1. fluorinated monoclinic HfO2(-111), with 18.3 F per nm², reaction Hf* + 4 F* + 3 Hdmae(g) → Hf vacancy + HfF(dmae)3(g) + 3 HF(g) (dmae = 2-dimethylaminoethoxide) at a top Hf atom (originally bonded to 6 F; already out on the surface, 6.3 Å from its lattice site), in a rebuilt form of the surface, 1.31 nm² cell: ωB97M-V//r2SCAN+rVV10 (remark: r2SCAN+rVV10 missed its lab check on which materials etch; the surface has many rebuilt forms, and lower ones may exist; the surface is metastable, as it has a lower form) overall ΔE per removed atom 2.28 eV
2. GaF3(01-12) surface with one added formula unit of GaF3, reaction Ga* + 3 F* + 2 SiI4(g) → GaFI2(g) + 2 SiFI3(g) at the added Ga atom (originally bonded to 6 F), 2.01 nm² cell: RPBE//r2SCAN+rVV10 (remark: r2SCAN+rVV10 missed its lab check on which materials etch) overall ΔE per removed atom -1.21 eV